DFT results

Formula, Space group, Functional, Formation energy [eV/atom]
La3Ta2N6, I4/mmm, r2SCAN meta-GGA, -1.6
trigonal AcGaGe, P-3m1, r2SCAN meta-GGA, -0.8
NaPd, Pm-3m, DFT (PBE), 0.1
cubic Pa3Sb, Pm-3m, DFT (PBE), -0.4
rhombohedral Na3ScBr6, R3, r2SCAN+rVV10, -1.9
orthorhombic LaNiSn2, Cmcm, r2SCAN meta-GGA, -0.7
HfNb7B8S8, P3m1, r2SCAN meta-GGA, -1.1
Hg2InTaO6, R-3, r2SCAN+rVV10, -1.7
orthorhombic MoReP, Pnma, r2SCAN meta-GGA, -0.3
cubic Li2PtSn, F-43m, DFT (PBE), -0.6
rhombohedral Rb3Ag3As2, R-3m, r2SCAN+rVV10, -0.4
monoclinic NaBaBO3, C2/m, r2SCAN meta-GGA, -2.7
tetragonal ZrTiSb, I4/mmm, r2SCAN meta-GGA, -0.7
hexagonal BaIr3P2, P6/mmm, r2SCAN meta-GGA, -0.6
monoclinic Ba2ZnCl6, P21, r2SCAN meta-GGA, -2.4
monoclinic Li2TeO4 (lithium tellurate), C2/c, DFT-LDA, -1.8
tetragonal YCuOSe, P4/nmm, r2SCAN+rVV10, -2.2
SnSi37, R3, r2SCAN meta-GGA, 0.0
rhombohedral Ba2Rh3Ir, R-3m, r2SCAN meta-GGA, -0.1
NaZnAsO4, P63, r2SCAN+rVV10, -1.7
orthorhombic ThTeO4, Pca21, r2SCAN+rVV10, -2.7
rhombohedral CsScO2, R-3m, r2SCAN meta-GGA, -2.8
BaCu4As2, R-3m, r2SCAN meta-GGA, -0.4
γ-VH2, Fm-3m, DFT (PBE), -0.2